Compound; Symmetry; Theory; Calculated band gap [eV]
LiCsSiP₂; C2/m, monoclinic; HSE06 hybrid DFT; 1.15
Re₂Eu₅O₁₂; C2/m, monoclinic; r2SCAN meta-GGA; 0.00
SnCr₃Na₃O₈; R-3m, rhombohedral; r2SCAN+U; 3.30
AlRu₂; Cmcm, orthorhombic; r2SCAN meta-GGA; 0.00
NpK₃Si₂O₈; C2/m, monoclinic; HSE06 hybrid DFT; 3.15
In2MoTeO8; Cmmm; HSE06 hybrid DFT; 0.30
InTaSe4; C2/m; r2SCAN+rVV10; 0.00
RuCo₈Se₈; Fm-3m, cubic; r2SCAN meta-GGA; 0.00